Computed values

a rearranged form of bare monoclinic ZrO2(001), after replacing 2.8 O per nm² by S, 1.07 nm² cell; r2SCAN+rVV10; highest occupied state of the slab's upper half relative to the vacuum level: -7.18 eV; E_CBM − E_vac for the slab's top half: -4.17 eV
reconstructed hydroxylated tetragonal SrTiO3(001) with SrO termination, μ2-OH bridging two Sr plus lattice OH, after substitution of 0.8 OH/nm² by Cl, 1.21 nm² cell; r2SCAN+rVV10; highest occupied state of the slab's upper half relative to the vacuum level: -5.68 eV; E_CBM − E_vac for the slab's top half: -3.11 eV